DFT results

Ni3Pd2Pt3Si4 in Pm, #6, Ga_Si defect (next to 2 Ni, 1 Pd and 4 Pt), 1 in 8
functional: r2SCAN meta-GGA
substitution energy E_sub: 0.37 eV

ordered Sc0.5In0.5N in P4/mmm, #123, V_N^{×} defect (next to 4 In and 2 Sc), 32-atom cell
functional: r2SCAN meta-GGA
calculated largest spacing between adjacent energy levels near the Fermi level: 0.841 eV
calculated E_LUMO − E_HOMO: 0.000 eV

ordered CaTe0.75Se0.25 in Pm-3m, #221
functional: DFT (PBEsol)
formation energy: -1.72 eV atom⁻¹

CoHf2Mn in P4/mmm, #123, (110) surface plane, 8.8 Å film
functional: DFT-LDA
remark: doubtful
work function Φ: 4.10 eV

ordered W0.5Mo0.5N in P-3m1, #164, (10-10) surface plane, 7.3 Å film
functional: r2SCAN+D3(BJ)
density of states N(E) averaged over approximately E_F ± 0.2 eV: 0.355 states/eV per atom

CdPbSSe in R3m, #160, V_S^{×} defect, 28-atom cell, from the pure elements
functional: PET-MAD-S 1.6 (machine-learned potential)
remark: doubtful: it includes the strain energy of another functional's geometry
formation energy E_f: 2.90 eV

TaTiSi2 in Cmmm
functional: WC
density of states N(E) averaged over approximately E_F ± 0.2 eV: 0.544 states/eV per atom

2H-tungsten telluride in P63/mmc, #194, 2D sheet, 2 layers
functional: r2SCAN meta-GGA
VBM depth below vacuum: 4.76 eV

MoFeP in Pnma, (001) surface, 13.3 Å film
functional: DFT-LDA
remark: doubtful
work function Φ: 4.57 eV

magnesium silicon phosphide in R-3m, #166
functional: PET-OMat-S (machine-learned potential)
formation energy: -0.23 eV atom⁻¹

ordered AlP0.5Sb0.5 in R3m, #160, (11-20) surface plane, 8.2 Å film
functional: SCAN
VBM depth below vacuum: 5.35 eV

C6Si2TiW3 in P31m, #157
functional: rSCAN
remark: doubtful: it includes the strain energy of another functional's geometry
excess enthalpy over a mechanical mixture of P3m1 WSiC2 and P3m1 WTiC2: 217.8 meV atom⁻¹

TiNbAl4 in Amm2, (010) surface, 7.8 Å film
functional: DFT (PBEsol)
remark: doubtful: it includes the strain energy of another functional's geometry
surface energy: 2.11 J/m^2

AlGaHfMoO8 in Cm
functional: WC
remark: doubtful
m_e*: 2.05 mₑ

HgInGaTe4 in I-4
functional: r2SCAN meta-GGA
reciprocal of the direction-averaged inverse hole effective mass: 0.217 mₑ
isotropic shear modulus μ (Hill approximation): 15.54 GPa
E_VRH: 39.61 GPa
excess enthalpy over a mechanical mixture of I-42m HgIn2Te4 and I-42m HgGa2Te4: -2.542 meV atom⁻¹
polycrystalline Poisson's ratio ν (Hill average): 0.275
longitudinal wave velocity of the polycrystalline aggregate: 2.835 km s⁻¹

ordered Ta0.8Nb0.2C in R-3m, #166, V_C^{×} defect (site 3 of 3), 40-atom cell
functional: DFT (PBEsol)
density of states N(E) averaged over approximately E_F ± 0.4 eV: 0.340 states/eV per atom